Calculated properties

At the r²SCAN level, Pd3AgAu4 (C2/m) shows a cell volume per atom of 16 Å³/atom.
According to r2SCAN+rVV10, TlCuBr5 (C2/c) has a magnitude of the spin contribution to the copper magnetic moment in the presence of SOC of 0.28 μ_B.
According to r²SCAN, La2CuAl2 (C2/m) has a compression modulus of 44 GPa.
According to r²SCAN, CaWB4 (P6/mmm) has an interband ε_2 at 3 eV of 12 and an interband ε_2 at 5 eV of 9.0.
At the r²SCAN level, Ta2Cr2C3 (C2/m) (remark: metallic, and in good metals electrons carry most of the heat) shows a bulk-to-shear modulus ratio of 1.42, a longitudinal sound velocity of 6.32 km/s, a v_t of 3.81 km/s, an average sound speed v_avg of 4.21 km/s, a Debye temperature T_D of 563 K and a minimum lattice thermal conductivity κ_min of 1.6 W m⁻¹ K⁻¹.
At the r²SCAN level, BaCN2 (R-3c) shows an elastic constant C11 of 41.7 GPa, an elastic constant C12 of 25.0 GPa, an elastic constant C13 of 37.8 GPa, an elastic constant C33 of 129 GPa, an elastic constant C44 of 5.9 GPa and an elastic constant C14 of 3.0 GPa.
At the r²SCAN level, the Mössbauer signal from 99Ru nuclei in Ta2MnRu3 (P4/mmm) shows a ⟨δ⟩ relative to Ru metal of -0.10 mm/s.
At the r²SCAN level, NiIrSi2 (Pmm2) shows a CIELAB lightness of 75, a color coordinate a* of -3, a CIELAB b* of 0.00 and a C* value in CIELAB color space of 3.
According to r²SCAN, La2Au (C2/m) has a N(E_F) with SOC of 0.86 per eV per atom.
According to r²SCAN, Y3Ir3Zn (Cmcm) has a plasma energy of 2.75 eV, an rms electron group velocity at E_F of 3.33 ×10⁵ m/s, a ρ·λ of 23.2 ×10⁻¹⁶ Ω m², a minimum plasma frequency of 2.33 eV, a maximum plasma energy ħω_p of 3.08 eV and a resistivity–mean free path product along the best axis of 18.0 ×10⁻¹⁶ Ω m².
According to r²SCAN, YRhIr2B2 (Cmmm) has an Y 4d partial density of states at the Fermi level per eV per Y atom of 0.23, a Rh 4d partial density of states at the Fermi level per eV per Rh atom of 0.39, an Ir 5d partial density of states at the Fermi level per eV per Ir atom of 0.38 and a B 2p partial density of states at the Fermi level per eV per B atom of 0.15.
At the r²SCAN level, Mg2Ta2Ir3 (R-3m) shows an elastic constant C11 of 306 GPa, an elastic constant C12 of 130 GPa, an elastic constant C13 of 98.1 GPa, an elastic constant C33 of 182 GPa, an elastic constant C44 of 68.1 GPa and an elastic constant C14 of 16.7 GPa.